Simulation summary

formula, space group, functional, remark, "energy of mixing ΔE_mix (reference states: BN and AlN, both in space group P-6m2) [meV/atom]"
Al5BN6, P-62m, vdW-DF-C09, doubtful: it includes the strain energy of another functional's geometry, 137.5